DFT results

Zn$_2$InN [No. 1] by r2SCAN -> E$_{form}$ 0.00 eV/atom
Zn$_2$GeN$_2$ [No. 6] by r2SCAN -> E$_{form}$ -0.22 eV/atom